First-principles data

VCo$_{2}$PdSi$_{2}$ (P2$_{1}$/m) | PBEsol | mean distance d$_{avg}$ of the 5 nearest atoms from the Pd site: 2.503 Å
Ga$_{5}$AlN$_{5}$P (P3m1) | PET-OMAD-S (machine-learned potential) | cell volume per atom: 12.4 Å3/atom